DFT results

At the r2SCAN+D3(BJ) level, a neutral vacant Ge site in MgGeP2 (space group I-42d) (32-atom cell) shows a computed widest DOS gap near the Fermi level EF of 1.121 eV and a computed ε(lowest unoccupied) − ε(highest occupied) of 1.121 eV. Experiment gives undoped MgGeP2 (sphalerite, F-43m) a band gap of 2.0 eV. According to PBE, the chalcopyrite ZnGeAs2(110) surface (6.1 Å film) has an ionization energy of 5.02 eV. According to PBE, ZrTiVN3 (space group P-3m1) has a length of lattice vector a of 3.070 angstrom and a c lattice constant of 14.92 angstrom. At the PBEsol level, the B1 KF(001) surface (5.3 Å film) shows an ionization energy of 6.00 eV. Experimentally, KF (Fm-3m) has an ionisation energy of 10.44 eV (photoelectric threshold). According to PBE0, Na2CrO4 (space group Cmcm) has a computed band gap of 4.96 eV. At the PBE level, the Li2AuNiO4(100) surface (space group I-4m2) (6.5 Å film) shows a computed band gap of 0.00 eV. At the HSE06@PBE level, a neutral vacant N site in a sheet of InB2N3 (24-atom cell) shows a computed ε(lowest unoccupied) − ε(highest occupied) of 1.629 eV, a net μ_spin per cell of 1 Bohr magnetons and a maximum local spin moment of 0.188 Bohr magnetons. At the PBEsol level, TiTa3O8 (space group P2/m) shows a crystal density of 8.726 g/cm^3, a mean nearest-neighbour distance of 1.995 angstrom, a length of lattice vector a of 4.837 angstrom, a b-axis lattice constant of 2.922 angstrom, a c lattice constant of 9.677 angstrom and a β angle of the conventional unit cell of 90.59 °.